DFT results

Formula, Functional, Result
Al(C2H5)Br* on γ-TiAl(110) with Al termination, rev-vdW-DF2, nearest surface Ti distance from adsorbate Al 2.65 Å; shortest Al(adsorbate)–Al(surface) bond length 2.86 Å; nearest surface Al distance from adsorbate Br 2.52 Å; r(Al–Br) within the adsorbate 2.63 Å; r(Al–C) within the adsorbate 1.99 Å; longest C–H bond in the adsorbed species 1.11 Å
Al(C2H5)F on Al-terminated Al3Ti(110), rev-vdW-DF2, nearest surface Ti distance from adsorbate Al 2.69 Å; shortest Al(adsorbate)–Al(surface) bond length 2.80 Å; nearest surface Al distance from adsorbate F 1.88 Å; r(Al–C) within the adsorbate 1.98 Å; longest C–H bond in the adsorbed species 1.11 Å; d(C–C) in the adsorbate 1.53 Å